monoclinic Nb2S3 (space group No. 11) | r2SCAN meta-GGA (remark: the magnetic order is undecided) | net spin moment: 0.03 μB per atom
monoclinic BaPb4Zr2Ti3O15 (space group No. 6) | HSE06 hybrid DFT | net spin moment: 0.00 μB per atom
orthorhombic BaBiSe3 (space group No. 19) | r2SCAN+rVV10 | net spin moment: 0.00 μB per atom
brownmillerite Sr2In2O5 (space group No. 46) | HSE06 hybrid DFT | net spin moment: 0.00 μB per atom
cubic Ni6Al2B (space group No. 225) | r2SCAN+rVV10 | net spin moment: 0.00 μB per atom
orthorhombic RaCaO2 (space group No. 62) | r2SCAN meta-GGA | net spin moment: 0.00 μB per atom
InGaTe (space group P3m1) | r2SCAN+rVV10 | net spin moment: 0.00 μB per atom
Pb2CoWO6 (space group C2/m) | r2SCAN+U | net spin moment: 0.00 μB per atom
hexagonal LaMg3Ag2 (space group No. 191) | r2SCAN meta-GGA | net spin moment: 0.00 μB per atom
Cs2CaF4 (space group I4/mmm) | r2SCAN meta-GGA | net spin moment: 0.00 μB per atom
Ba3Ir(CN)3 (space group P63/m) | r2SCAN meta-GGA | net spin moment: 0.00 μB per atom
Gd2LuNi9 (space group R-3m) | r2SCAN meta-GGA | net spin moment: 1.03 μB per atom